Calculated properties

Crystal  Symmetry  Case  Theory  Electron affinity χ [eV]
As$_2$Se$_3$(100) surface  Pnma  terminated by Se over AsSe, from the bulk band edges  r2SCAN+rVV10  4.4